| Formula | Space group | Theory | Result |
|---|---|---|---|
| Sc₃Co₈Cu | R3m, #160 | DFT (r2SCAN) | Sc 3d PDOS at EF (states/eV/Sc atom) 0.42; Co 3d PDOS at EF (states/eV/Co atom) 1.02; Cu 3d PDOS at EF (states/eV/Cu atom) 0.11 |
| CaAgAu₂ | Cmcm, #63 | DFT (r2SCAN) | Ca 3d PDOS at EF (states/eV/Ca atom) 0.33; Ag 4d PDOS at EF (states/eV/Ag atom) 0.028; Au 5d PDOS at EF (states/eV/Au atom) 0.048 |
| Ca₃CuSn₃ | C2/m, #12 | DFT (r2SCAN) | Ca 3d PDOS at EF (states/eV/Ca atom) 0.20; Cu 3d PDOS at EF (states/eV/Cu atom) 0.10; Sn 5s PDOS at EF (states/eV/Sn atom) 0.014; Sn 5p PDOS at EF (states/eV/Sn atom) 0.31 |
| InGaBi | P2₁/m, #11 | r2SCAN+rVV10 | In 5s PDOS at EF (states/eV/In atom) 0.10; In 5p PDOS at EF (states/eV/In atom) 0.32; Ga 4s PDOS at EF (states/eV/Ga atom) 0.11; Ga 4p PDOS at EF (states/eV/Ga atom) 0.27; Bi 6s PDOS at EF (states/eV/Bi atom) 0.046; Bi 6p PDOS at EF (states/eV/Bi atom) 0.37 |
| ZrRuRhZn | Pmmm, #47 | DFT (r2SCAN) | Zr 4d PDOS at EF (states/eV/Zr atom) 0.44; Ru 4d PDOS at EF (states/eV/Ru atom) 0.76; Rh 4d PDOS at EF (states/eV/Rh atom) 0.31; Zn 3d PDOS at EF (states/eV/Zn atom) 0.018 |
| HfTiZn | P4/mmm, #123 | DFT (r2SCAN) | Hf 5d PDOS at EF (states/eV/Hf atom) 0.70; Ti 3d PDOS at EF (states/eV/Ti atom) 1.20; Zn 3d PDOS at EF (states/eV/Zn atom) 0.017 |
| Ho₂Pd₂Pb | P4/mbm, #127 | DFT (r2SCAN) | Ho 5d PDOS at EF (states/eV/Ho atom) 0.71; Pd 4d PDOS at EF (states/eV/Pd atom) 0.14; Pb 6s PDOS at EF (states/eV/Pb atom) 0.029; Pb 6p PDOS at EF (states/eV/Pb atom) 0.43 |
| ScAu6Zn8 | R-3 | DFT (r2SCAN) | Sc 3d PDOS at EF (states/eV/Sc atom) 0.61; Au 5d PDOS at EF (states/eV/Au atom) 0.049; Zn 3d PDOS at EF (states/eV/Zn atom) 0.006 |
| Sc2HgTl | Fm-3m | DFT (r2SCAN) | Sc 3d PDOS at EF (states/eV/Sc atom) 0.84; Hg 5d PDOS at EF (states/eV/Hg atom) 0.017; Tl 6s PDOS at EF (states/eV/Tl atom) 0.021; Tl 6p PDOS at EF (states/eV/Tl atom) 0.098 |
| Cs2Hg5 | C2/m | DFT (r2SCAN) | Hg 5d PDOS at EF (states/eV/Hg atom) 0.003 |
| Nb₂Ga₅ | P4/mbm, #127 | DFT (r2SCAN) | Nb 4d PDOS at EF (states/eV/Nb atom) 0.65; Ga 4s PDOS at EF (states/eV/Ga atom) 0.033; Ga 4p PDOS at EF (states/eV/Ga atom) 0.21 |
| Hf₂Pd₉Sn | P4/mmm, #123 | DFT (r2SCAN) | Hf 5d PDOS at EF (states/eV/Hf atom) 0.17; Pd 4d PDOS at EF (states/eV/Pd atom) 0.064; Sn 5s PDOS at EF (states/eV/Sn atom) 0.024; Sn 5p PDOS at EF (states/eV/Sn atom) 0.46 |
| Pt₅Bi₂ | C2/c, #15 | DFT (r2SCAN) | Pt 5d PDOS at EF (states/eV/Pt atom) 0.46; Bi 6s PDOS at EF (states/eV/Bi atom) 0.083; Bi 6p PDOS at EF (states/eV/Bi atom) 0.39 |
| La₂RhIn₃ | Pmm2, #25 | DFT (r2SCAN) | La 5d PDOS at EF (states/eV/La atom) 0.72; La 4f PDOS at EF (states/eV/La atom) 0.11; Rh 4d PDOS at EF (states/eV/Rh atom) 0.55; In 5s PDOS at EF (states/eV/In atom) 0.025; In 5p PDOS at EF (states/eV/In atom) 0.57 |
| NaCrPu2N4 | Cmcm | DFT (r2SCAN) | Cr 3d PDOS at EF (states/eV/Cr atom) 0.20; Pu 6d PDOS at EF (states/eV/Pu atom) 0.11; Pu 5f PDOS at EF (states/eV/Pu atom) 1.17; N 2p PDOS at EF (states/eV/N atom) 0.064 |
| Sc₂TiAl₉ | P4/mmm, #123 | DFT (r2SCAN) | Sc 3d PDOS at EF (states/eV/Sc atom) 0.40; Ti 3d PDOS at EF (states/eV/Ti atom) 0.93; Al 3p PDOS at EF (states/eV/Al atom) 0.14 |
| Ba₅ScS₆ | C2/m, #12 | r2SCAN+rVV10 | Ba 5d PDOS at EF (states/eV/Ba atom) 0.36; Sc 3d PDOS at EF (states/eV/Sc atom) 0.71; S 3p PDOS at EF (states/eV/S atom) 0.025 |
| Sr6MgAl | I4/mmm | DFT (r2SCAN) | Sr 4d PDOS at EF (states/eV/Sr atom) 0.63; Al 3p PDOS at EF (states/eV/Al atom) 0.80 |
| orthorhombic dimolybdenum carbide | - | DFT (r2SCAN) | Mo 4d PDOS at EF (states/eV/Mo atom) 0.71; C 2p PDOS at EF (states/eV/C atom) 0.085 |
| ordered Ba₀.₅Ca₀.₅Au | P6₃/mmc, #194 | DFT (r2SCAN) | Ba 5d PDOS at EF (states/eV/Ba atom) 0.56; Ca 3d PDOS at EF (states/eV/Ca atom) 0.34; Au 5d PDOS at EF (states/eV/Au atom) 0.024 |
| BaZnGaGe₂ | I-4m2, #119 | DFT (r2SCAN) | Ba 5d PDOS at EF (states/eV/Ba atom) 0.19; Zn 3d PDOS at EF (states/eV/Zn atom) 0.005; Ga 4s PDOS at EF (states/eV/Ga atom) 0.096; Ga 4p PDOS at EF (states/eV/Ga atom) 0.21; Ge 4s PDOS at EF (states/eV/Ge atom) 0.042; Ge 4p PDOS at EF (states/eV/Ge atom) 0.15 |
| La4GeTeSe2 | P2/m | r2SCAN+rVV10 | La 5d PDOS at EF (states/eV/La atom) 0.58; La 4f PDOS at EF (states/eV/La atom) 0.10; Ge 4s PDOS at EF (states/eV/Ge atom) 0.002; Ge 4p PDOS at EF (states/eV/Ge atom) 0.13; Te 5s PDOS at EF (states/eV/Te atom) 0.001; Te 5p PDOS at EF (states/eV/Te atom) 0.060 |
| Li3Hg2Tl | P4/mmm | DFT (r2SCAN) | Hg 5d PDOS at EF (states/eV/Hg atom) 0.009; Tl 6s PDOS at EF (states/eV/Tl atom) 0.066; Tl 6p PDOS at EF (states/eV/Tl atom) 0.55 |
| La₂Pd₆Ga | P-3m1, #164 | DFT (r2SCAN) | La 5d PDOS at EF (states/eV/La atom) 0.28; La 4f PDOS at EF (states/eV/La atom) 0.042; Pd 4d PDOS at EF (states/eV/Pd atom) 0.091; Ga 4s PDOS at EF (states/eV/Ga atom) 0.026; Ga 4p PDOS at EF (states/eV/Ga atom) 0.38 |
| Ba₂SrYSe₄ | P2/m, #10 | r2SCAN+rVV10 | Ba 5d PDOS at EF (states/eV/Ba atom) 0.46; Sr 4d PDOS at EF (states/eV/Sr atom) 0.21; Y 4d PDOS at EF (states/eV/Y atom) 0.70; Se 4p PDOS at EF (states/eV/Se atom) 0.034 |
| SrRh6Si3As | P-6m2 | DFT (r2SCAN) | Sr 4d PDOS at EF (states/eV/Sr atom) 0.24; Rh 4d PDOS at EF (states/eV/Rh atom) 0.38; Si 3p PDOS at EF (states/eV/Si atom) 0.16; As 4s PDOS at EF (states/eV/As atom) 0.073; As 4p PDOS at EF (states/eV/As atom) 0.14 |
| TiNb₂Ge₆ | C222, #21 | DFT (r2SCAN) | Ti 3d PDOS at EF (states/eV/Ti atom) 0.51; Nb 4d PDOS at EF (states/eV/Nb atom) 0.49; Ge 4s PDOS at EF (states/eV/Ge atom) 0.013; Ge 4p PDOS at EF (states/eV/Ge atom) 0.082 |
| Ca₅Ag₂In | I4/mcm, #140 | DFT (r2SCAN) | Ca 3d PDOS at EF (states/eV/Ca atom) 0.45; Ag 4d PDOS at EF (states/eV/Ag atom) 0.025; In 5s PDOS at EF (states/eV/In atom) 0.022; In 5p PDOS at EF (states/eV/In atom) 0.72 |
| HfNbV4 | F-43m | DFT (r2SCAN) | Hf 5d PDOS at EF (states/eV/Hf atom) 1.08; Nb 4d PDOS at EF (states/eV/Nb atom) 0.88; V 3d PDOS at EF (states/eV/V atom) 1.36 |
| YFeRu | Imma, #74 | DFT (r2SCAN) | Y 4d PDOS at EF (states/eV/Y atom) 0.45; Fe 3d PDOS at EF (states/eV/Fe atom) 0.68; Ru 4d PDOS at EF (states/eV/Ru atom) 0.73 |
| Na₃Mn₂Te₄ | C2/c, #15 | r2SCAN+rVV10 | Mn 3d PDOS at EF (states/eV/Mn atom) 0.086; Te 5s PDOS at EF (states/eV/Te atom) 0.003; Te 5p PDOS at EF (states/eV/Te atom) 0.18 |
| Hf₂ZrZn | P2/m, #10 | DFT (r2SCAN) | Hf 5d PDOS at EF (states/eV/Hf atom) 0.50; Zr 4d PDOS at EF (states/eV/Zr atom) 0.78; Zn 3d PDOS at EF (states/eV/Zn atom) 0.010 |